Calculated properties

Crystal & Functional & W$_{sep}$ [J/m2] & Smallest cross-interface atomic separation [Å] & ΔΦ (film relative to the substrate) [eV] \\
\hline
tetragonal MoO$_{2}$(100) on a ZrW$_{2}$(110) substrate & r2SCAN+rVV10 & 3.39 & 1.97 & 2.60 \\
α-W(110) on a TaTe$_{4}$(110) substrate, lattice match 4 & r2SCAN+rVV10 & 1.83 & 2.58 & 1.06 \\